Crystal; Space group; System; Method; Result
SO3; No. 14; +1% uniaxial strain parallel to [001]; r2SCAN+D3(BJ); "longest S–neighbour distance in the first coordination sphere 1.401 angstrom; avg. transverse strain ε_T -0.141 %"
PdS2Br6; No. 2; under 4 GPa; r2SCAN+rVV10; "longest S–neighbour distance in the first coordination sphere 2.291 angstrom; relative volume variation -14.36 %"